Simulation summary

According to MACE-MPA-0 (machine-learned potential), a Co substitutional on Mo in MAX-phase GaMo$_2$C (1 of 16 replaced) has a substitution energy of 0.60 eV.

According to rVV10, a S substitutional on Te in orthorhombic Zn$_4$Se$_3$Te (space group Pmm2) (1 of 4 replaced) has a substitution energy of -0.77 eV.